the gas-phase dissociative ionization e⁻ + SiI(NMe2)2 → SiI(NMe2)⁺ + NMe2 + 2 e⁻ was studied in B2GP-PLYP-D3(BJ)//ωB97X-D3(BJ) (remark: not checked against measurements), where its thermochemical threshold Eth(0 K) equals 10.17 eV.

HCl on the AlN(0001) surface with 3/4 ML OH and 1/4 ML H2O on the top Al atoms (coverage 1.00 per nm², reacted: split into Cl (unbound) and H (on O), 1 Cl-H bond opened) was studied in HSE06-D3//r2SCAN+rVV10 (remark: not checked against measurements; the slab has an unscreened polarization field; the surface is metastable, as it has a lower form; other products may be lower), where its energy change on reactive adsorption of the gas-phase molecule (negative if exothermic) equals -0.99 eV.

Mo deposition on an Mo(110) substrate by thermal ALD with sequential exposures to Mo(CO)6 and then H2O (doses: 10 Pa for 2 s then 100 Pa for 10 s, with 5 s purges) was studied in a mean-field microkinetic model on optB88-vdW//rev-vdW-DF2 (worse than guessing on published processes) (remark: this model missed its lab check; the model has no sink for the precursor's carbon, so any that stays limits growth; saturation is unsure, as dense layers rebuild the surface; unlimited, CVD-like growth from an endless supply of gas, with solid C favoured), where its net Mo GPC at 100 °C equals 1.6 atoms/nm², its net Mo GPC at 200 °C equals 390 atoms/nm², its net Mo GPC at 300 °C equals 72000 atoms/nm² and its net Mo GPC at 400 °C equals 91000 atoms/nm².

Na_i in cubic carbon (C) (Fd-3m) (defect charge +1, carrier-phonon scattering not included) was studied in r2SCAN + T-matrix and Boltzmann transport (remark: this method missed its lab check on dopants that give free carriers), where its phonon thermal conductivity at 300 K and a defect density of 1 × 10¹⁷ cm⁻³ equals 2320 W m⁻¹ K⁻¹, its κph (T = 300 K, n_def = 1 × 10¹⁸ cm⁻³) equals 2150 W m⁻¹ K⁻¹, its lattice heat conductivity for 1 × 10¹⁹ defects per cubic centimeter at 300 K equals 1400 W m⁻¹ K⁻¹, its 300 K lattice thermal conductivity at a defect density of 1E20 cm-3 equals 582 W m⁻¹ K⁻¹ and its phonon thermal conductivity at 300 K and a defect density of 1 × 10²¹ cm⁻³ equals 226 W m⁻¹ K⁻¹.

a rutile cell of 16 TiO2 formula units with 2 Ti replaced with Al and 1 O atom removed (lowest-energy arrangement considered, +1% biaxial epitaxial strain, (110) film, space group Cm, No. 8) was studied in r2SCAN+rVV10 (remark: not checked against measurements; the rutile cell can't hold a distortion that may lower it; for one orientation of the dopants), where its strain energy relative to the unstrained cell equals 9.7 meV per formula unit and its ½(σ11 + σ22) in the film plane (positive when tensile) equals 4.8 GPa.

a wurtzite-structured Al0.67Sc0.33N(0001) thin film with ruthenium (0001) top and bottom electrodes shorted together (8 cation planes thick, ordered alloy with zigzag chains of the rarer cation, hcp Ru strained to fit the film, abrupt single-domain model, at the interface that the polarization points away from) was studied in r2SCAN+rVV10 (remark: not checked against measurements), where its interfacial separation (outermost film cations to first electrode plane) equals 2.56 Å, its rumpling of the electrode's first atomic plane equals 0.21 Å, its electrode Bader charge (half nearest the interface) equals 2.05 e/nm², its average Bader charge of the film's outermost N atoms equals -1.92 e and its greatest out-of-plane protrusion of the film's N atoms past its interfacial cation layer equals 0.82 Å.

CH3NH* → CH2NH* + H* on the Si-terminated NiSi2(111) surface was studied in r2SCAN+rVV10//rev-vdW-DF2 (remark: the same calculation in rev-vdW-DF2 missed its lab check), where its activation barrier relative to the adsorbed reactant equals 1.09 eV.

Within hybrid DFT (HSE06), polar orthorhombic (Pca21) HfO2 with Gd on 6.25% of the cation sites and compensating vacancies on 1.56% of the O sites (stress-free, one quasi-random Hf30Gd2O63 cell) (remark: not checked against measurements) is found to have a K_VRH of 209 GPa and a shear modulus G (VRH) of 107 GPa.

Interstitial F next to interstitial H in InGaZnO4 (P2/m) (Ga and Zn ordered in rows, charge +1, spin 1/2, about C1 symmetry, nucleus: F with 2 Zn at 1.96 to 1.99 Å, 1 Ga at 2.02 Å and 1 H at 2.08 Å, part of the defect, 4.31 Å from the atom with the most spin) was studied in r2SCAN on HSE06 geometries (remark: a lower, rearranged state exists; in a test radical the isotropic part was over 25% off the all-electron value), where its a_iso(¹⁹F) equals 33.4 MHz and its ¹⁹F axial hyperfine parameter (A∥ − a_iso)/2 equals 32.3 MHz.

Si(111):Cl, one Cl on each top Si atom, after substituting F for 5.2 Cl per nm² (1.15 nm² supercell) was studied in r2SCAN+rVV10, where its mean Bader charge per added fluorine atom bonded to 1 Si equals -0.87 e and its average F–Si bond length of added F bonded to 1 Si equals 1.603 Å.

Within PBEsol on r2SCAN geometries, Ru on Ag's site at the top of the slip by 1/6[11-2] on (111) in Ag (Fm-3m) (remark: not checked against measurements; this method finds another magnetic state) is found to have a segregation energy at the site closest to the fault plane (negative = bound) of 0.102 eV and a minimum segregation energy among sites near the fault, negative if attractive of 0.004 eV.

cubic ruthenium aluminide (RuAl) (Pm-3m) (stretched along [100] with all other stress components relaxed to a constant 4 GPa hydrostatic pressure, stress and strain in excess of their hydrostatic values) was studied in DFT (r2SCAN), where its volume change at 1% tensile strain equals 0.4 %, its volume change at 2.5% tensile strain equals 0.9 %, its volume change at 5% tensile strain equals 1.9 %, its volume change at 7.5% tensile strain equals 2.9 %, its volume change at 10% tensile strain equals 3.9 % and its volume change at 12.5% tensile strain equals 4.9 %.